Simulation summary

- aluminum arsenide, at 4 GPa: PBE+D3 harmonic mean of the directional hole effective masses 0.254 m_e